DFT results

CaRe2O8 (I-4) / r2SCAN / magnetization M 0.00 Bohr magnetons per atom
Ru2AlSi2 (P-3m1) / r2SCAN / magnetization M 0.00 Bohr magnetons per atom
Li4TlBiO6 (C2) / r2SCAN / magnetization M 0.00 Bohr magnetons per atom
Ba4La12Ni16Sn29Sb3 (Cmm2) / r2SCAN / magnetization M 0.00 Bohr magnetons per atom
thallium bismuth disulfide (TlBiS2) (Fd-3m) / r2SCAN / magnetization M 0.00 Bohr magnetons per atom
Pr5In2As4 (I4/mmm) / r2SCAN (remark: 4f moments left out) / magnetization M 0.00 Bohr magnetons per atom
InAlS3 (Cc) / HSE06 / magnetization M 0.00 Bohr magnetons per atom
Li4MgGe2TeSe6 (Cc) / r2SCAN / magnetization M 0.00 Bohr magnetons per atom
BaPt12 (I4/mmm) / r2SCAN / magnetization M 0.00 Bohr magnetons per atom
Ni3AsTe2 (P63/mmc) / r2SCAN / magnetization M 0.00 Bohr magnetons per atom
NaSr6O6(O2) (P21/m) / PBEsol (remark: the magnetic order is undecided) / magnetization M 0.07 Bohr magnetons per atom
Ac2AsP (R-3m) / r2SCAN+rVV10 / magnetization M 0.00 Bohr magnetons per atom
LiZrTiTaC2S2 (R3m) / PBEsol / magnetization M 0.00 Bohr magnetons per atom
AgMg31Ti7NbN32 (P1) / r2SCANh / magnetization M 0.00 Bohr magnetons per atom
mercury(II) iodide nitrate (Hg(NO3)I) (Pnma) / r2SCAN+D4 / magnetization M 0.00 Bohr magnetons per atom
Ce4Ir3 (I-43d) / r2SCAN (remark: the magnetic order is undecided) / magnetization M 0.44 Bohr magnetons per atom
Ti6Mo2N7 (P4/mmm) / r2SCAN / magnetization M 0.00 Bohr magnetons per atom
NaCo8Al6Sb2 (P4/mmm) / r2SCAN / magnetization M 0.00 Bohr magnetons per atom
Os4HgSb12 (Im-3) / r2SCAN / magnetization M 0.00 Bohr magnetons per atom
Ni3CuGaGe (P-6m2) / r2SCAN / magnetization M 0.00 Bohr magnetons per atom
Ba4Ga3TcO12 (Im-3m) / r2SCAN / magnetization M 0.00 Bohr magnetons per atom
Sr7Bi23O40 (C2/m) / r2SCAN+rVV10 / magnetization M 0.00 Bohr magnetons per atom
Mg11V10O21 (P-3m1) / r2SCAN / magnetization M 0.00 Bohr magnetons per atom
ThAsI (Pnma) / r2SCAN+rVV10 / magnetization M 0.00 Bohr magnetons per atom